DFT-PBEsol gives TaTiIr10 (space group Pmmm) (1 + 1 superlattice) a DOS within ~0.4 eV of EF of 0.745 states/eV per atom.
Experiment gives SnAu (B8_1, P63/mmc) a band gap of 0 eV (a metal, no gap). DFT (LDA) gives SnAu (space group P6/mmm) ((2,2) superlattice) a calculated energy gap of 0.0 eV.
MACE-MPA-0 (machine-learned potential) gives CsSnClBr₂ (space group Amm2) a volume per atom of 39 Å^3/atom.
MS-PBEl predicts that ordered TiIrSi₀.₅Ge₀.₅ (space group P6̄m2) has a heat of formation of -0.8 eV atom⁻¹.
MACE-MPA-0 (machine-learned potential) gives CrRu₂Zn₂ (space group I4/mmm) a Voigt–Reuss–Hill shear modulus of 70.92 GPa, a Young's modulus (Voigt–Reuss–Hill average) of 185.5 GPa, a C11 of 246.4 GPa, a C12 of 115.2 GPa, a C13 of 140.8 GPa and a C33 of 174.9 GPa.
DFT-HSE06 gives ordered In₀.₂₅Al₀.₅Ga₀.₂₅P₀.₅Sb₀.₅ (space group P1) a volume per atom of 26 Å^3/atom.
DFT-PBEsol predicts that Ti10VCr (space group P-62m) (2 + 2 superlattice) has a volume per atom of 16 Å^3/atom.
SevenNet-l3i5 (machine-learned potential) predicts that WPt₂Co (space group Cmcm) has a bulk elastic modulus of 248 GPa.
DFT-HSE06 gives δ-WN (space group P-6m2) a calculated energy gap of 0.0 eV.
DFT-r2SCAN gives Ta₅V₅Ru₂ (space group Pmmm) ((1,1) superlattice) a DOS within ~0.4 eV of EF of 0.929 states/eV per atom.
LAK gives Nb₂Cd₃Ir₃ (space group R3̄m) ((1,1) superlattice) a DOS within ~0.4 eV of EF of 0.613 states/eV per atom.
PET-OMat-S (machine-learned potential) gives ordered BaZr₀.₅Ti₀.₅O₃ (space group P4mm) ((2,2) superlattice) a volume per atom of 14 Å^3/atom.